Calculated properties

r²SCAN+U and HSE06 gives uvarovite (Cr₂Ca₃Si₃O₁₂) an ω_LO,max of 991 cm^-1.

DFT-r2SCAN predicts that ZnAlON (Pmc21) has an ω_LO,max of 880 cm^-1.

DFT-r2SCAN gives K₂HfF₆ (potassium hexafluorohafnate) (C2/c, No. 15) an ω_LO,max of 549 cm^-1.

r²SCAN+U and HSE06 gives Pd₃Mn₂O₈ (C2/m, No. 12) an ω_LO,max of 657 cm^-1.

r²SCAN and HSE06 predicts that SrCaCuF6 (P-31c) has an ω_LO,max of 483 cm^-1.

r²SCAN and r²SCAN+rVV10 gives C₁₀H₁₀BaO₈S₂ (C2/c, No. 15) an ω_LO,max of 3638 cm^-1.

DFT-r2SCAN gives ZnCaSrAsP (Cmc2₁, No. 36) an ω_LO,max of 306 cm^-1.

r²SCAN+U and HSE06 predicts that V₂NiTe₂O₁₀ (P1̄, No. 2) has an ω_LO,max of 942 cm^-1.

r²SCAN and r²SCAN+rVV10 predicts that MgBr₂ (magnesium bromide) (P3̄m1, No. 164) has an ω_LO,max of 340 cm^-1.

DFT-r2SCAN gives InNbTe₂O₈ (Pca2₁, No. 29) an ω_LO,max of 922 cm^-1.

DFT-r2SCAN predicts that akimotoite (magnesium metasilicate) has an ω_LO,max of 949 cm^-1.

DFT-r2SCAN predicts that CaReO₄Cl·2H₂O (Cmcm, No. 63) (remark: has imaginary modes) has an ω_LO,max of 3498 cm^-1.

r²SCAN+U and HSE06 gives FeGa₂P₃O₁₂ (C2, No. 5) an ω_LO,max of 1191 cm^-1.

DFT-r2SCAN predicts that Hg₂CuBS₄ (I4̄, No. 82) has an ω_LO,max of 613 cm^-1.

DFT-r2SCAN gives Co₂ZnS₄ (Fd3̄m, No. 227) an ω_LO,max of 393 cm^-1.

r²SCAN and r²SCAN+rVV10 gives ordered Mg₀.₅Cd₀.₅Te (R3m, No. 160) an ω_LO,max of 279 cm^-1.

DFT-r2SCAN gives CaCu2SnS4 (I-42m) an ω_LO,max of 365 cm^-1.

r²SCAN and HSE06 predicts that Ba3NbF10 (Cmcm) has an ω_LO,max of 553 cm^-1.

DFT-r2SCAN predicts that AgY₅S₈ (I4̄, No. 82) has an ω_LO,max of 332 cm^-1.

DFT-r2SCAN predicts that AgZnPO4 (P21/c) has an ω_LO,max of 1108 cm^-1.

r²SCAN and HSE06 predicts that NiAl2S4 (Imma) has an ω_LO,max of 490 cm^-1.

PBEsol+U gives MoCuF₆ (P1̄, No. 2) an ω_LO,max of 665 cm^-1.

DFT-r2SCAN gives WZrBaO₆ (P3̄1c, No. 163) an ω_LO,max of 717 cm^-1.

DFT-r2SCAN gives RuPSe (P2₁/c, No. 14) an ω_LO,max of 411 cm^-1.

r²SCAN+U and PBEsol+U gives Ca2CoZrO6 (P21/c) an ω_LO,max of 703 cm^-1.

r²SCAN and r²SCAN+rVV10 gives WSe₂ (tungsten diselenide) (P6̄m2, No. 187) an ω_LO,max of 311 cm^-1.

r²SCAN+U+rVV10 and HSE06 gives Ni(N₂H₅)₂(SO₄)₂ (nickel hydrazinium sulfate) (P1̄, No. 2) an ω_LO,max of 3466 cm^-1.

r²SCAN and HSE06 gives Y₃Gd₅O₁₂ (I2₁2₁2₁, No. 24) an ω_LO,max of 608 cm^-1.

r²SCAN+U and HSE06 predicts that Mn₃Mg₂O₈ (C2/m, No. 12) has an ω_LO,max of 759 cm^-1.

DFT-r2SCAN gives Ga(SO4)F (C2/c) an ω_LO,max of 1271 cm^-1.

r²SCAN+U and HSE06 predicts that V₂SnO₆ (P3̄1m, No. 162) has an ω_LO,max of 810 cm^-1.

DFT-r2SCAN gives ZnGaAlSe4 (I-4) an ω_LO,max of 386 cm^-1.